Calculated properties

Sb on Si's site next to a vacancy of Si in zinc-blende SiGe (space group F-43m) (an ordered alloy, net spin 1 μB at charge 0 and 2 μB at charge -1) was studied in HSE06 + one-dimensional multiphonon theory (remark: the same atoms are lower as another defect; the spin is unsure; from an extrapolated curve; other routes probably dominate; such values missed their lab check badly, and real capture can be far faster), where its direct multiphonon hole capture cross-section at 450 K, charge state -1 equals 8e-17 cm², its hole trapping coefficient at room temperature via direct multiphonon emission, trap charge state -1 prior to capture equals 4.6e-11 cm³/s and its activation energy of the hole capture cross section near 300 K for charge state -1 equals 0.26 eV.